Formula, System, Method, Remark, Result
unsupported (001) nanosheet comprising 6 cationic layers of m-Hf0.5Zr0.5O2 (P21/c), "Hf and Zr in alternate planes, 2×1 cell, bare, doped with 1 La for Hf and 1 F for O per 53 Å² cell, dopants in the outermost cation layer at the face with the lower vacuum level before doping", one-shot HSE06 on r2SCAN+rVV10 orbitals and geometries, not checked against measurements, "E_sol(La), hexagonal La2O3 and HF consumed, monoclinic HfO2 and H2O released -2.757 eV per La"
a free-standing (100) film of 6 cation layers cut from polar orthorhombic (Pca21) ZrO2, "polar axis c, 1×2 cell, bare, doped with 1 La for Zr and 1 F for O per 51 Å² cell, dopants in the outermost cation layer", PBEsol on r2SCAN+rVV10 geometries, not checked against measurements; the doped film is only metastable, "E_sol(La), hexagonal La2O3 and HF consumed, monoclinic ZrO2 and H2O released -2.235 eV per La; change in vacuum-level discontinuity on dopant incorporation (surface near the dopants minus remote surface) -0.75 eV"